DFT results

We ran PBEsol on rescaled r²SCAN geometries on an additional O atom in a-Ti35Si22N43 (in one cell, at the highest saddle of the easiest endless path, with nearby atoms Si 1.70, Ti 1.98, Ti 2.09 Å away, without zero-point energy) (remark: not checked against measurements; a site's energy may be too low, if the glass itself settled; a most stable site has a host atom moved to another place, and a lower one may have been missed; for H in metallic glasses such barriers are mostly above the measured ones; a learned potential made the glass) and found that its Ea,diff is 1.87 eV.
When an additional C atom in a-Ti42Si8N50 (mean over cells, without zero-point energy) is calculated with PBEsol on rescaled r²SCAN geometries (remark: not checked against measurements; the glass itself settled at a saddle, which makes this unsure; a site's energy may be too low, if the glass itself settled; for H in metallic glasses such barriers are mostly above the measured ones; a learned potential made the glass), the Ea,diff is 3.44 eV.
We ran PBEsol on rescaled r²SCAN geometries on an additional F atom in a-MoN (in one cell, at the highest saddle of the easiest endless path, with nearby atoms Mo 2.07, Mo 2.13, N 2.26, N 2.30, N 2.35, Mo 2.40, Mo 2.56 Å away, without zero-point energy) (remark: not checked against measurements; a most stable site has a host atom moved to another place, and a lower one may have been missed; for H in metallic glasses such barriers are mostly above the measured ones; a learned potential made the glass) and found that its Ea,diff is 1.98 eV.
When an extra F atom in amorphous TiN (in one cell, at the highest saddle of the easiest endless path, with nearby atoms Ti 1.94, Ti 2.05, N 2.16, Ti 2.25 Å away, without zero-point energy) is calculated with RPBE on rescaled r²SCAN geometries (remark: not checked against measurements; a cell of the glass isn't fully settled; a most stable site has a host atom moved to another place, and a lower one may have been missed; for H in metallic glasses such barriers are mostly above the measured ones; a learned potential made the glass), the Ea,diff is 3.47 eV.
We ran PBEsol on rescaled r²SCAN geometries on an extra F atom in amorphous W2N (in one cell, at the highest saddle of the easiest endless path, with nearby atoms W 2.07, N 2.24, N 2.27, N 2.35, W 2.49 Å away, without zero-point energy) (remark: not checked against measurements; the glass itself settled at a site, which makes this unsure; a most stable site has a host atom moved to another place, and a lower one may have been missed; for H in metallic glasses such barriers are mostly above the measured ones; a learned potential made the glass) and found that its Ea,diff is 3.25 eV.
When an additional F atom in a-Ti35Al15N50 (in one cell, at the highest saddle of the easiest endless path, with nearby atoms Ti 2.00, Al 2.27, N 2.28 Å away, without zero-point energy) is calculated with RPBE on rescaled r²SCAN geometries (remark: not checked against measurements; a most stable site has a host atom moved to another place, and a lower one may have been missed; for H in metallic glasses such barriers are mostly above the measured ones; a learned potential made the glass), the Ea,diff is 2.35 eV.
When an extra Cl atom in amorphous Ta36Si14N50 (in one cell, at the highest saddle of the easiest endless path, with nearby atoms Ta 2.25, N 2.30, Ta 2.31, Ta 2.45, N 2.53, Ta 2.79 Å away, without zero-point energy) is calculated with DFT (r2SCAN) (remark: not checked against measurements; a most stable site has a host atom moved to another place, and a lower one may have been missed; for H in metallic glasses such barriers are mostly above the measured ones; a learned potential made the glass), the Ea,diff is 4.51 eV.
When an additional F atom in a-Ta2N (mean over cells, without zero-point energy) is calculated with PBEsol on rescaled r²SCAN geometries (remark: not checked against measurements; a cell of the glass isn't fully settled; a most stable site has a host atom moved to another place, and a lower one may have been missed; for H in metallic glasses such barriers are mostly above the measured ones; a learned potential made the glass), the Ea,diff is 2.85 eV.